Computed values

[r²SCAN+rVV10 with HSE06 band edges] tetragonal K2HgO2 (001)/rhombohedral CaCN2 (01-12) junction: hole barrier from K2HgO2 into CaCN2 = 0.40 eV, electron barrier from CaCN2 into K2HgO2 = -1.17 eV
[r²SCAN+rVV10 with HSE06 band edges] F-43m SiGe(110) on Cc Cu2GeSe3(010): hole barrier from SiGe into Cu2GeSe3 = 0.08 eV, electron barrier from Cu2GeSe3 into SiGe = 0.61 eV
[r²SCAN+rVV10 with HSE06 band edges] cubic AlAs (110)/tetragonal CuGaSe2 (110) junction, lattice match 3 (remark: this method missed its lab check): hole barrier from AlAs into CuGaSe2 = -0.09 eV, electron barrier from CuGaSe2 into AlAs = 0.53 eV
[r²SCAN+rVV10 with HSE06 band edges] orthorhombic SiS2 (100)/orthorhombic CaSc2O4 (100) junction: hole barrier from SiS2 into CaSc2O4 = -1.35 eV, electron barrier from CaSc2O4 into SiS2 = -2.67 eV
[r²SCAN+rVV10 with HSE06 band edges] hexagonal LiO (10-10)/tetragonal PbTiO3 (210) junction: hole barrier from LiO into PbTiO3 = -1.03 eV, electron barrier from PbTiO3 into LiO = 0.47 eV
[r²SCAN+rVV10 with HSE06 band edges] hexagonal GaN (10-10)/orthorhombic YAlO3 (110) junction: hole barrier from GaN into YAlO3 = 1.82 eV, electron barrier from YAlO3 into GaN = -2.34 eV
[r²SCAN+rVV10 with HSE06 band edges] rock-salt CdO (100)/cubic GaN (110) junction: hole barrier from CdO into GaN = -0.53 eV, electron barrier from GaN into CdO = -2.66 eV
[r²SCAN+rVV10 with HSE06 band edges] rhombohedral BaGeF6 (11-20)/hexagonal SrCuAs (0001) junction: hole barrier from BaGeF6 into SrCuAs = -7.80 eV, electron barrier from SrCuAs into BaGeF6 = 0.23 eV
[r²SCAN+rVV10 with HSE06 band edges] tetragonal Cs2HgO2 (001)/tetragonal RbAlF4 (001) junction: hole barrier from Cs2HgO2 into RbAlF4 = 4.66 eV, electron barrier from RbAlF4 into Cs2HgO2 = -1.59 eV
[r²SCAN+rVV10 with HSE06 band edges] Fm-3m Rb2PtCl6(110) on F-43m GaP(110): hole barrier from Rb2PtCl6 into GaP = -1.15 eV, electron barrier from GaP into Rb2PtCl6 = -0.35 eV
[r²SCAN+rVV10 with HSE06 band edges] cubic ZnSe (100)/spinel MgIn2S4 (100) junction: hole barrier from ZnSe into MgIn2S4 = 0.73 eV, electron barrier from MgIn2S4 into ZnSe = 0.35 eV
[r²SCAN+rVV10 with HSE06 band edges] cubic KCl (110)/orthorhombic GeSe (001) junction: hole barrier from KCl into GeSe = -3.06 eV, electron barrier from GeSe into KCl = 2.20 eV